Computed values

r2SCAN+SOC gives the neutral C vacancy (VC) in TiW<sub>4</sub>CN<sub>4</sub> [Amm2, orthorhombic] (50-atom cell) a near-Fermi-level density of states (DOS, window half-width ≈ 0.4 eV) of 0.380 states/eV per atom.
DFT-r2SCAN gives Ta<sub>4</sub>W<sub>2</sub>Mo<sub>3</sub> [P-3m1, trigonal] an a-axis length of 4.538 angstrom and a c lattice constant of 8.372 angstrom.
DFT-r2SCAN gives a neutral O self-interstitial (O<sub>i</sub>) in LaAg<sub>2</sub>O<sub>4</sub> [I4<sub>1</sub>/a, tetragonal] (28-atom cell) a largest displacement magnitude among host-lattice atoms of 0.492 angstrom.
DFT-PBEsol predicts that the neutral Cu vacancy (VCu) in ScHf<sub>2</sub>NiCu<sub>2</sub>Al<sub>3</sub> [Amm2, orthorhombic] (36-atom cell) has a near-Fermi-level density of states (DOS, window half-width ≈ 0.4 eV) of 0.618 states/eV per atom.
DFT-r2SCAN gives Mg incorporated on the W sublattice (MgW) in WAl<sub>5</sub> [P6<sub>3</sub>22, hexagonal] (1 in 8) a near-Fermi-level density of states (DOS, window half-width ≈ 0.4 eV) of 0.253 states/eV per atom.
DFT-PBEsol predicts that a (11-20)-oriented surface of GaAl<sub>3</sub>AsSb<sub>3</sub> [P3m1, trigonal] (4.3 Å film) has a surface energy per unit area of 0.49 J/m².
DFT-HSE06 gives a (110)-oriented surface of Zr<sub>4</sub>ZnIn [C2/m, monoclinic] (3.6 Å film) a theoretical bandgap of 0.00 eV.
sX-LDA gives a two-dimensional structure of Hf<sub>2</sub>SnS<sub>4</sub>Se<sub>2</sub> [Cm, monoclinic] (1 layer) (remark: doubtful) an E<sub>vac</sub> − E<sub>VBM</sub> of 6.73 eV.